DFT results

V₃Ni (#223) by DFT (r2SCAN) => E_form -0.17 eV per atom
ReOBr₄ (#87) by r2SCAN+rVV10 => imaginary part of the interband dielectric function at 3 eV 2.0, imaginary part of the interband dielectric function at 5 eV 2.7